Simulation summary

Formula	Symmetry	Case	Functional	Remark	Result
Co2HfSi2	I4/mmm, tetragonal	Ir_Hf, 11.1% Ir doping	GGA-PBEsol	-	DOS near E_F (about ±0.4 eV) 0.554 states/eV per atom
Mg3La2Pd2	C2/m, monoclinic	(100) facet, film 4.8 angstroms in thickness	HSE06 hybrid DFT	doubtful: it includes the strain energy of another functional's geometry	surface energy γ 0.96 J m⁻²
cadmium cyanamide	R-3m, rhombohedral	(10-10) facet, film 6.1 angstroms in thickness	GGA-PBEsol	-	CBM depth below vacuum 4.70 eV
Cs2TlVSe4	I-42m, tetragonal	(001) facet, film 11.5 angstroms in thickness	DFT-LDA	-	CBM depth below vacuum 4.14 eV
BaZn2Sb2	P-3m1	-	GGA-PBEsol	-	DOS near E_F (about ±0.2 eV) 0.050 states/eV per atom
Pt5InBi	P4/mmm, tetragonal	Sb_Bi, substituted fraction x = 1/4	r2SCAN meta-GGA	-	DOS near E_F (about ±0.4 eV) 0.321 states/eV per atom
La2FeO4	I4/mmm, tetragonal	-	HSE06 hybrid DFT	doubtful: the run may have ended in a false, metastable or unconverged electronic or spin state	magnetization M 0.29 μ_B/atom
ordered Sc0.5Al0.25In0.25N	Pm, monoclinic	-	AM05	-	calculated electronic band gap 2.39 eV